Simulation summary

PBEsol predicts that δ-Al3Ni2 (space group P-3m1) has a density of states within about 0.2 eV of the Fermi level of 0.268 states/eV per atom.

PBEsol gives As1 Na1 Te2 (space group P4/mbm, #127) (at a pressure of 3 GPa) a density of states within about 0.2 eV of the Fermi level of 0.552 states/eV per atom.

PBE gives titanium nickel silicide (TiNiSi2) (space group P4/mmm, #123) a density of states within about 0.2 eV of the Fermi level of 0.483 states/eV per atom and a mean Fermi velocity of 4.244 10⁵ m/s.

r2SCAN gives rock salt lutetium monotelluride (space group Fm-3m, #225) a density of states within about 0.2 eV of the Fermi level of 0.534 states/eV per atom and a mean Fermi velocity of 8.433 10⁵ m/s.

vdW-DF gives the Mg-Ag-Au compound Mg4Ag3Au (space group Im-3m, #229) (remark: doubtful) a density of states within about 0.2 eV of the Fermi level of 0.293 states/eV per atom.

PBE gives Zr2NbN3 (space group I4/mmm) (+0.5% uniaxial strain along [001]) a density of states within about 0.2 eV of the Fermi level of 0.404 states/eV per atom, an energy relative to the unstrained cell of 0.411 meV/atom and a uniaxial stress, positive in tension of 2.378 GPa.

revPBE gives NbRu2Al (space group P4/mmm) (+2.25% shear strain between [110] and [001]) a density of states within about 0.2 eV of the Fermi level of 0.320 states/eV per atom, a mean Fermi velocity of 4.082 10⁵ m/s, an energy relative to the unstrained cell of 2.345 meV/atom and a shear stress of 2.217 GPa.

PBEsol gives niobium vanadium nitride (Nb2VN3) (space group P-6m2, #187) (at a pressure of 4 GPa) a density of states within about 0.2 eV of the Fermi level of 0.145 states/eV per atom.

PBE predicts that V6PdSi (space group Pm-3) has a density of states within about 0.2 eV of the Fermi level of 1.714 states/eV per atom.

PBE gives the Au-Cu-Sn compound AuCuSn8 (space group C222, #21) (uniaxial [100] strain of +2%, laterally clamped) (remark: doubtful) a density of states within about 0.2 eV of the Fermi level of 0.462 states/eV per atom.

vdW-DF-cx gives InGaNSb (space group Cm) (on the lattice of InAlNSb) (remark: doubtful) a density of states within about 0.2 eV of the Fermi level of 0.221 states/eV per atom.

AM05 predicts that a two-dimensional structure of strontium hafnium telluride (SrHfTe6) has a density of states within about 0.2 eV of the Fermi level of 0.369 states/eV per atom.

PBEsol gives a two-dimensional structure of tungsten platinum selenide (WPt2Se6) (remark: doubtful: the average over energy may be far from the value at the Fermi level itself, and can even change the other way) a density of states within about 0.2 eV of the Fermi level of 0.660 states/eV per atom.

LDA predicts that Ga2 Ge2 Te5 (space group P-3m1, #164) ((0001)-plane biaxial strain: +2%) (remark: doubtful) has a density of states within about 0.2 eV of the Fermi level of 0.362 states/eV per atom.

optB88-vdW gives C1 N3 V4 (space group P3m1, #156) (at a pressure of 3 GPa) a density of states within about 0.2 eV of the Fermi level of 0.727 states/eV per atom.

PBEsol predicts that BaCaNb2O6 (space group P4/mmm) (remark: doubtful) has a density of states within about 0.2 eV of the Fermi level of 0.244 states/eV per atom.

PBEsol predicts that Ru2GeSi (space group Pmn21) has a density of states within about 0.2 eV of the Fermi level of 0.705 states/eV per atom.

PBEsol+D3(BJ) predicts that the Au-Ga compound Au5Ga (space group R32, #155) has a density of states within about 0.2 eV of the Fermi level of 0.299 states/eV per atom.

LAK predicts that the Mo-Co compound MoCo2 (space group Fd-3m, #227) has a density of states within about 0.2 eV of the Fermi level of 0.652 states/eV per atom, a spin polarisation near the Fermi level of -29.98 % and a largest spin moment on one atom of 1.922 μB.

PBE gives the La-Zn-Pt compound LaZn2Pt3 (space group Cmmm, #65) (uniaxial strain ∥ [010]: -0.8%) (remark: doubtful: the k-mesh, or the interpolation on it, may be too coarse) a density of states within about 0.2 eV of the Fermi level of 0.534 states/eV per atom.

AM05 gives MoB2 (molybdenum diboride) (space group P6_3/mmc, #194) ((11-20)-plane biaxial strain: +4.5%) a density of states within about 0.2 eV of the Fermi level of 0.260 states/eV per atom.

LDA gives BiVSe4 (space group Cm) (at 2 GPa) a density of states within about 0.2 eV of the Fermi level of 0.552 states/eV per atom and a largest spin moment on one atom of 0.000 μB.

optB88-vdW predicts that HfZrN2 (space group P4/nmm) (+2% biaxial strain in the (001) plane) has a density of states within about 0.2 eV of the Fermi level of 0.323 states/eV per atom.

PBEsol gives L12 LaPb3 ((001)-plane biaxial strain: +1%) a density of states within about 0.2 eV of the Fermi level of 0.661 states/eV per atom, an energy relative to the unstrained cell of 1.096 meV/atom and a mean in-plane stress, positive in tension of 0.593 GPa.